With r²SCAN, we obtain for MgPt4 in I4/m a volume magnetization μ0M of 0.070 T and an electron spin polarisation at εF of 0.0 %. With r2SCAN+rVV10, we obtain for NaLiSnBr4 in Imma a mean atoms-in-molecules (AIM) charge on Na of 0.87 e, a mean atoms-in-molecules (AIM) charge on Li of 0.90 e, a mean atoms-in-molecules (AIM) charge on Sn of 1.19 e and a mean atoms-in-molecules (AIM) charge on Br of -0.74 e. With r²SCAN, we obtain for Co3GaSn5 in C2/m a Vzz at the Ga nucleus of -16.2 ×10²¹ V/m², a gallium electric field gradient (EFG) asymmetry parameter of 0.87, an unsigned quadrupole coupling constant (QCC) of Ga of 67.1 MHz and a highest nuclear quadrupole resonance frequency of gallium of 37.5 MHz. With r2SCAN+U, we obtain for CeOF in P4/nmm a mean atomic volume of 15.7 A^3/atom. With HSE, we obtain for Eu2ScSbO6 in Fm-3m a calculated smallest direct gap of 2.97 eV and a calculated band gap in the presence of spin-orbit coupling of 2.67 eV. With r²SCAN, we obtain for TiNiSi-type TbPdAl a ħω_p (intraband, unscreened) of 3.47 eV, a lowest of the three principal unscreened plasma energies of 2.79 eV, a lowest plasmon excitation energy of 14.23 eV, a localized surface plasmon resonance quality factor −ε1/ε2 at 633 nm of 0.16, a solar absorptance of an opaque sample of 40 % and a visible light transmission (VLT) through a 10 nm film of 25 %. With r²SCAN, we obtain for NbV2C in Cmcm an Im ε_inter at ħω = 3 eV of 22 and an Im ε_inter at ħω = 5 eV of 14. Calculations on Sr3Rh4Ga2 in C2/m with r²SCAN yield a Rh–Ga nearest-neighbor distance of 2.50 angstrom and a Sr–Rh nearest-neighbor distance of 3.07 angstrom. With r2SCAN+rVV10 shifted to the HSE06 gap, we obtain for TlUH2Br8 in P-1 a calculated E_onset − Eg of 0.51 eV, a photon energy hν at the 10 per micron onset of direct absorption of 3.53 eV, a coefficient of direct absorption for 589 nm light of 0.00 per μm and a maximum theoretical PV efficiency for a 0.5-micrometer-thick absorber (direct absorption only) of 2.7 %. Calculations on Bi(TeO3)F in P21/m with HSE yield a calculated energy band gap of 4.43 eV. Calculations on LaMg3Sn2 in C2/m with r²SCAN yield an Im ε_inter at ħω = 3 eV of 17 and an Im ε_inter at ħω = 5 eV of 4.7. Calculations on Cs2SnAsH in P21/m with r2SCAN+rVV10 yield an electron effective mass along [010] of 0.13 m₀, an electron m* at 11° relative to the c axis of 0.58 m₀ and a CB effective mass me* at 11° from the a* direction of 0.92 m₀. With HSE, we obtain for Rb2LiGdF6 in Fm-3m a calculated smallest direct gap of 8.90 eV. With r²SCAN, we obtain for Er12Re5C15 in P-62m a bulk modulus of 145 GPa. Calculations on Ba2Zn7Ga in P-4m2 with r²SCAN yield a ΔEf of -0.23 eV atom⁻¹. Calculations on Tl2NpTe2O8 in P-1 with r2SCAN+U yield a ΔE_hull of 14 meV per atom and a ρ_calc of 7.04 g/cm³. Calculations on Au2ZnAl in Cm with r²SCAN yield a mean atoms-in-molecules (AIM) charge on Au of -1.17 e, a mean atoms-in-molecules (AIM) charge on Zn of 0.53 e and a mean atoms-in-molecules (AIM) charge on Al of 1.81 e. Calculations on NaPdAlF6 in P-31c with r2SCAN shifted to the HSE06 gap yield a long-wavelength refractive index of 1.47, a high-frequency dielectric constant of 2.17, a real part of the complex refractive index at 589 nm of 1.49, a long-wavelength Δn of 0.057, a birefringence at 589 nm of 0.063 and an Abbe no. of 54. With r2SCAN shifted to the HSE06 gap, we obtain for K3CoH6 in Pnma a photon energy hν at the 1 per micron onset of direct absorption of 4.42 eV, a calculated E_onset − Eg of 0.16 eV, a photon energy hν at the 10 per micron onset of direct absorption of 6.14 eV, a coefficient of direct absorption for 589 nm light of 0.00 per μm and a maximum theoretical PV efficiency for a 0.5-micrometer-thick absorber (direct absorption only) of 0.0 %. With r²SCAN, we obtain for ordered LaPt2In0.5Al1.5 in P-4m2 a Pt–Al nearest-neighbor distance of 2.46 angstrom, a Pt–In nearest-neighbor distance of 2.68 angstrom and a La–Pt nearest-neighbor distance of 3.33 angstrom. With r²SCAN, we obtain for Ag4ZrS4 in I-42m a number of 4d electrons per silver atom in filled states of 9.8, a mean energy of the filled silver 4d states measured from the valence band edge of -3.27 eV, a number of 4d electrons per zirconium atom in filled states of 2.9, a number of 3p electrons per sulfur atom in filled states of 4.8 and a mean energy of the filled sulfur 3p states measured from the valence band edge of -2.89 eV. With r²SCAN, we obtain for CaGdAgF6 in P-6 an in-plane electron effective mass m*ab of 0.72 m₀ and a me* along c of 0.75 m₀. With r²SCAN, we obtain for CaLa2TiO6 in R-3 a stiffness coefficient c11 of 241 GPa, a stiffness coefficient c12 of 99.9 GPa, a stiffness coefficient c13 of 69.7 GPa, a stiffness coefficient c33 of 218 GPa, a stiffness coefficient c44 of 37.6 GPa and a stiffness coefficient c14 of -15.6 GPa. Calculations on MnAmSbO6 in P-31c with r2SCAN+U shifted to the HSE06 gap yield a long-wavelength refractive index of 2.25, a high-frequency dielectric constant of 5.04, a real part of the complex refractive index at 589 nm of 2.49, a long-wavelength Δn of 0.032, a birefringence at 589 nm of 0.081 and a photon energy hν at the 1 per micron onset of direct absorption of 2.41 eV. With r²SCAN, we obtain for Ca3SiO4Cl2 in P21/c a Vzz at the Si nucleus of 1.47 ×10²¹ V/m² and a silicon electric field gradient (EFG) asymmetry parameter of 0.28. With r²SCAN, we obtain for Ni3CrTe4 in P-43m (remark: metallic, and in good metals electrons carry most of the heat) a Pugh's ductility index (B/G) of 2.10, a P-wave velocity VP of 3.26 km/s, a shear wave velocity of 1.76 km/s, a vm of 1.96 km/s, a TD of 206 K and a glass limit of κ_lat of 0.47 W/(m K). Calculations on NaAsF6 in Fm-3m with r²SCAN yield a band gap Eg neglecting spin-orbit coupling (r2SCAN) of 6.55 eV. Calculations on Bi4NiS7 in C2/m with r²SCAN yield a Pugh's ductility index (B/G) of 1.60, a P-wave velocity VP of 3.33 km/s, a shear wave velocity of 1.95 km/s, a vm of 2.16 km/s, a TD of 223 K and a glass limit of κ_lat of 0.48 W/(m K). With r²SCAN, we obtain for Tb3CuSnSe7 in P63 a Cu–Se nearest-neighbor distance of 2.34 angstrom, a Sn–Se nearest-neighbor distance of 2.52 angstrom and a Tb–Se nearest-neighbor distance of 2.85 angstrom. Calculations on RbNbNiS3 in P21/m with r²SCAN yield a real permittivity ε′ at 633 nm of 8.7 and an ε″(633 nm) of 6.2. With r²SCAN, we obtain for Y2MnAl3 in P63/mmc a mean atomic volume of 20.1 A^3/atom. With r²SCAN, we obtain for NdFeSi2 in Cmcm a N_5d(EF) of Nd in states/(eV·Nd atom) of 0.35, a N_3d(EF) of Fe in states/(eV·Fe atom) of 0.77 and a N_3p(EF) of Si in states/(eV·Si atom) of 0.12.